Calculated properties

formula, symmetry, system, theory, remark, result
YNi4In, F-43m, -, HSE06, -, electronic DOS in a window of about ±0.4 eV centered on the Fermi energy 0.497 states/eV per atom
Cu2HgSiS2Te2, C2, "sulfur-site bismuth (Bi_{S}), 1 in every 8 substituted", HSE06, -, calculated ε(lowest unoccupied) − ε(highest occupied) 0.000 eV
Fe5Al4Si, P4/mmm, -, PBEsol, -, bulk modulus B0 202 GPa
Cu3Au-type TiPt3, -, "titanium-site gold (Au_{Ti}), 25% Au substitution", LDA, -, electronic DOS in a window of about ±0.4 eV centered on the Fermi energy 0.606 states/eV per atom
β′-molybdenum trioxide, -, "molybdenum-site rhodium (Rh_{Mo}) (site 2 of 2), 1 in every 8 substituted", r2SCAN, -, net spin magnetic moment per cell 3 μ_B; max. atomic spin moment ms 0.902 μ_B
NaLiZnSe2, C2/m, -, HSE06, -, shortest interatomic distance 2.481 Å
Mg12B23C, R32, far pair, r2SCAN, -, lattice parameter along the a axis 10.58 Å; lattice constant c 21.05 Å; shortest C···C pair distance d_min 3.472 Å
Ba3Ca4, I4/mmm, -, PET-MAD-S 1.6 (machine-learned potential), doubtful: it relaxed to a cell whose proportions differ from the given one's by over 8%, formation enthalpy 0.0 eV/atom